Within r2SCAN, the Pb_{Al} defect (4-fold site) in Al₄Hf₂NbC₆ (R3̄m, no. 166) (on 1 of 16 sublattice sites) is found to have a lattice constant a of 3.301 Å, a lattice constant c of 49.01 Å, a mean distance from the doped site to its 4 nearest neighbours of 2.235 Å and a change in volume per atom of 1.655 %. Within PBEsol, substitutional vanadium on the Sc site (13-fold site) in Sc₅P₄O (I4, no. 79) (on 1 of 15 sublattice sites) is found to have a substitution energy of 2.45 eV.